Calculated properties

formula & space group & system & theory & remark & result \\
\hline
HfTaSe$_2$Te$_2$ & Cm & isolated sheet, 1-layer & rVV10 & - & electronic density of states near the Fermi level (within about 0.2 eV) 0.513 states/eV per atom \\
SrPdIn & P-62m & - & r2SCAN+D3(BJ)-ATM & doubtful & electronic density of states near the Fermi level (within about 0.2 eV) 0.507 states/eV per atom \\
TaCu$_2$Al & P4/mmm & (110) slab, 6.1-Å-thick slab & DFT (r2SCAN) & doubtful & electronic density of states near the Fermi level (within about 0.2 eV) 0.587 states/eV per atom \\
ZrMnPt$_2$ & I-4m2 & - & vdW-DF-C09 & - & electronic density of states near the Fermi level (within about 0.2 eV) 0.481 states/eV per atom; Fermi velocity averaged over the Fermi surface 4.259 10⁵ m/s; electron spin polarization in an energy window around E$_F$ -46.15 %; max. atomic spin moment m$_s$ 3.486 μB \\
TaVCrC$_2$ & R3m & (11-20) slab, 8.9-Å-thick slab & optPBE-vdW & - & electronic density of states near the Fermi level (within about 0.2 eV) 0.744 states/eV per atom; electron spin polarization in an energy window around E$_F$ -3.34 %; max. atomic spin moment m$_s$ 1.198 μB \\
Ti4SiBi2 & - & (101) film, about 9 Å thick (on the ordered crystal's own axes), with Zr for the outermost Ti & DFT-PBEsol & - & electronic density of states near the Fermi level (within about 0.2 eV) 1.183 states/eV per atom \\
SrYPt2P2 & P-3m1 & (11-20) surface, 8.2 Å film & hybrid DFT (HSE06) & - & electronic density of states near the Fermi level (within about 0.2 eV) 0.331 states/eV per atom \\
Mo2GaC & - & (10-10) film, about 8 Å thick, with Al for the outermost Ga & DFT-PBEsol & - & electronic density of states near the Fermi level (within about 0.2 eV) 0.798 states/eV per atom \\
VIr$_8$Ni$_2$ & C2/m & (100) slab, 13.0-Å-thick slab & DFT (r2SCAN) & - & electronic density of states near the Fermi level (within about 0.2 eV) 1.006 states/eV per atom \\
HfZrSe$_2$Te$_2$ & Pm & isolated sheet, 1-layer & DFT (LDA) & - & electronic density of states near the Fermi level (within about 0.2 eV) 0.213 states/eV per atom \\
HfPt2Cu & Pmmn & (100) surface, 9.1 Å film & BEEF-vdW & - & electronic density of states near the Fermi level (within about 0.2 eV) 0.379 states/eV per atom \\
Fe$_2$Pt$_2$PdNi$_2$ & C2/m & - & r2SCAN+rVV10 & - & electronic density of states near the Fermi level (within about 0.2 eV) 0.764 states/eV per atom; electron spin polarization in an energy window around E$_F$ -64.81 %; max. atomic spin moment m$_s$ 3.203 μB \\
HfZrGa$_2$ & I4$_1$md & (110) slab, 8.1-Å-thick slab & DFT (r2SCAN) & - & electronic density of states near the Fermi level (within about 0.2 eV) 0.768 states/eV per atom \\
Sc$_5$C & R-3m & (11-20) slab, 4.9-Å-thick slab & DFT-PBEsol & - & electronic density of states near the Fermi level (within about 0.2 eV) 1.885 states/eV per atom \\
BaRh$_2$GeP & I4mm & - & DFT-PBEsol & - & electronic density of states near the Fermi level (within about 0.2 eV) 0.415 states/eV per atom; Voigt–Reuss–Hill shear modulus 48.91 GPa; Young's modulus (Voigt–Reuss–Hill average) 123.2 GPa; elastic stiffness constant C$_{11}$ 178.9 GPa; elastic stiffness constant C$_{12}$ 76.34 GPa; elastic stiffness constant C$_{13}$ 52.86 GPa \\
nickel(II) telluride (NiTe) & I4/m & (100) slab, 13.6-Å-thick slab & DFT-PBEsol & - & electronic density of states near the Fermi level (within about 0.2 eV) 0.521 states/eV per atom \\